First-principles data

Compound & Space group & Theory & ΔHf [eV atom⁻¹] \\
\hline
CaNiSi & Pnma & r2SCAN+rVV10 & -0.52 \\
Hg2B5O9Cl·H2O & P1, No. 1 & DFT (PBEsol) & -1.81 \\
PNS2 & C2221 & r2SCAN+rVV10 & -0.17 \\
CaAlSi & P63/mmc, No. 194 & r2SCAN meta-GGA & -0.43 \\